Simulation summary

1. Ge, nearest-neighbor V_Ge–As_Ge pair, at the measured lattice, charge 0, spin 1/2, about Cs symmetry, nucleus: Ge with 4 Ge at 2.44 to 2.47 Å, 4.19 Å from the atom with the most spin, mean of 2 alike: PBEsol on HSE06 geometries (remark: probably depends on the cell's size; sensitive to the k-mesh; rough, as it's sensitive to the k-mesh; the isotropic part lacks core polarization) isotropic ⁷³Ge hyperfine constant -6.14 MHz, anisotropic ⁷³Ge hyperfine coupling constant b (A∥ = a + 2b) -1.93 MHz